According to r²SCAN+SOC, Ti2GaGe3 (Amm2) (+2.4% biaxial strain in the (001) plane) has a calculated band gap of 0.00 eV.
At the LDA level, TiIrSi2 (Pmn21) shows a density of states within about 0.2 eV of the Fermi level of 0.530 states/eV per atom.
According to r2SCAN, WRuCu2 (Amm2) has an energy of formation of 0.23 eV per atom.
According to r2SCAN, A15 V3Pt (Pm-3n) has a lattice constant a of 4.783 Å, a density of 10.56 g/cm³ and a mean distance to the nearest neighbour of 2.462 Å. When it is measured, a = 4.814 Å (A15).